* γ-InSe (R3m) with 6.25 % of the Se atoms substituted by Cl, i.e. 1.1×10²¹ Cl per cm³, bulk layered crystal, periodic array of neutral dopants, site beside 3 In (in its layer's upper half, along z), at the undoped r2SCAN+rVV10 lattice, site symmetry 3m: r2SCAN+rVV10 (remark: not checked against measurements) mean Cl nearest-neighbour bond length 2.735 Å, Cl displacement from the substitutional site 0.03 Å, avg. NN bond length of the replaced host atom (undoped) 2.645 Å